crystal	symmetry	functional	remark	ΔE_mix vs. P3m1 Ba3SrTaNbO9 and P3m1 Ca3SrTaNbO9 [meV/atom]
Ba2CaSrTaNbO9	P3m1	N12	doubtful: it includes the strain energy of another functional's geometry	18.33
BaCa2SrTaNbO9	P3m1	r2SCAN meta-GGA	doubtful: the cell and its end members may not have kept one structure	9.017